Computed values

With rev-vdW-DF2//r2SCAN+rVV10, we obtain for Zr(NEtMe)4 adsorbed on dried amorphous SiO2, with strained, exposed Si and 1.4 free OH per nm² (coverage 0.69 per nm², intact) (remark: the same calculation in r2SCAN+rVV10 missed its lab check; one small patch, and a learned potential made the glass; the surface is metastable, as it has a lower form; at best metastable, as a reacted form is lower in r2SCAN+rVV10) an adsorption energy, defined as E(adsorbate/surface) − E(surface) − E(free adsorbate) of -2.54 eV.

With r2SCAN+rVV10, we obtain for MoCl$_{5}$ on the 2×1 reconstructed Si(100) surface terminated by one Cl per dimer atom (molecular adsorption, coverage 0.85 nm⁻²) (remark: not checked against measurements) an adsorption energy, defined as E(adsorbate/surface) − E(surface) − E(free adsorbate) of -0.40 eV.

With r2SCAN+rVV10, we obtain for AlEt3 adsorbed on fluorinated monoclinic HfO2(001), with 7.6 bridging F per nm² (molecular adsorption, coverage 0.95 nm⁻²) (remark: not checked against measurements; one of several forms of this termination; counts from the monomer, though the vapour can be largely dimers; the surface is metastable, as it has a lower form) an adsorption energy, defined as E(adsorbate/surface) − E(surface) − E(free adsorbate) of -2.09 eV.